According to DFT-r2SCAN, C substituting for Si at the Σ11 (113)[1-10] symmetric tilt grain boundary in fluorite CoSi2 (one solute atom per 0.94 nm²) (remark: not checked against measurements) has a minimum segregation energy over all sites, relative to a substitutional site in bulk CoSi2 (negative if bound) of -1.40 eV.